AgCuF3 (Pnma), (001) surface, 11.0 Å film / AM05 (remark: doubtful: it includes the strain energy of another functional's geometry) / surface energy σ 0.39 J/m2
ZrTiPd (#123) / EAM (force field) (remark: doubtful: it relaxed to a cell whose proportions differ from the given one's by over 8%) / volume 18.9 Å3/atom
CaPuO4 (R-3m), (11-20) surface, 3.8 Å film / DFT-PBEsol / nearest-neighbor distance averaged over all atoms 2.038 Å / slab thickness between the outermost nuclei 2.382 Å / shortest nearest-neighbor distance 1.909 Å
Ta3C2 (R-3c), (0001) surface, 9.9 Å film / DFT (LDA) / density of electronic states g(E) within roughly 0.2 eV on either side of the Fermi level 0.631 states/eV per atom